First-principles data

When Sr$_{2}$CaSe$_{3}$ (P-3m1, no. 164) is calculated with DD-RSH-CAM, the calculated energy band gap is 3.54 eV.
When magnesium monosulfide (P6$_{3}$mc, no. 186) is calculated with HSE06, the calculated energy band gap is 4.53 eV.
We ran PBEsol+D3(BJ) on MgCdZn2Te3S (Cm) and found that its calculated energy band gap is 0.72 eV.
We ran rev-vdW-DF2 on AsSI (P3m1) (on the lattice of SbSI) and found that its calculated energy band gap is 1.36 eV.
When stannite copper zinc tin selenide is calculated with HISS, the calculated energy band gap is 1.01 eV. Experiment gives Cu2ZnSnSe4 (I-4) a band gap of 1.0 eV (direct).
When CdZn$_{4}$Te$_{5}$ (I-4m2, no. 119) is calculated with B3PW91, the calculated energy band gap is 2.22 eV.
When Na$_{3}$Nb$_{2}$BiO$_{9}$ (P-3m1, no. 164) is calculated with optB88-vdW, the calculated energy band gap is 0.79 eV.
When Os$_{3}$RuSe$_{8}$ (R-3, no. 148) is calculated with HSE12, the calculated energy band gap is 0.96 eV.
We ran MS2 on MgZnHgO$_{3}$ (P2/m, no. 10) (+2% axial strain along [001] at fixed cross-section) and found that its calculated energy band gap is 1.00 eV.
When MoCu3 (P63/mmc) (on the lattice of MoIr3) is calculated with r²SCAN+rVV10, the calculated energy band gap is 0.00 eV.
When SrPdPt2O6 (Cmmm) is calculated with SOGGA, the calculated energy band gap is 0.00 eV.
When rubidium aluminium molybdate (P-3m1, no. 164) is calculated with PBEsol, the calculated energy band gap is 3.97 eV.